First-principles data

According to r2SCAN+rVV10, the (112) surface of SrGa2Se2S2 (Fddd) has a surface energy per unit area of 0.56 J/m2.
At the DFT-HSE06 level, Ag2SiTe2S (Cmc2_1) shows a computed band gap of 1.30 eV.
According to DFT-r2SCAN, Mg2Cu3Ge (P6_3/mmc) has a net spin moment of 0.00 Bohr magnetons per atom.
According to HSEsol, Mg4Mo2O9 (P-3c1) has a cell volume per atom of 10.2 Å3/atom.